Computed values

Cd3Zn3S2Se4 in Pm, no. 6, +1.6% equibiaxial strain in (001), other strain components zero by r2SCAN → mean distance to the nearest neighbour 2.481 Å, shortest distance from Cd to its first shell of neighbours 2.565 Å, longest distance from Cd to its first shell of neighbours 2.683 Å
alpha-MoO3 in Pnma, +1.6% biaxial strain in the (100) plane, other dimensions held by r2SCAN+rVV10 → mean distance to the nearest neighbour 1.764 Å, shortest distance from O to its first shell of neighbours 1.675 Å, longest distance from O to its first shell of neighbours 1.964 Å